Simulation summary

formula	system	method	calculated band gap [eV]
RuIr8	(110)-oriented film, roughly 12 Å in thickness, a {100} face of the cubic parent, outermost iridium substituted with nickel	HISS	0.00